Simulation summary

CCHCHC(ads) on Ir(100) by r2SCAN+rVV10//rev-vdW-DF2 (remark: the same calculation in rev-vdW-DF2 missed its lab check) → formation energy ΔE_f with respect to gaseous CH4 and H2 3.90 eV
hydrogen adatom on boron-precovered molybdenum (321) (16.2 × 10¹⁴ B atoms/cm²), 1.11 nm² of surface per periodic cell by rev-vdW-DF2 (remark: this method missed its lab check on clean surfaces; the search may have missed a lower arrangement of the layer) → E_f [reference species: H2(g)] -0.64 eV, weakening of adsorption relative to the clean surface (positive if weaker) 0.13 eV
Rh(CH2CHCH2)2(ads) on Rh(100) by r2SCAN+rVV10//rev-vdW-DF2 (remark: the same calculation in rev-vdW-DF2 missed its lab check) → formation energy referenced to solid Rh and gas-phase CH4 and H2 4.12 eV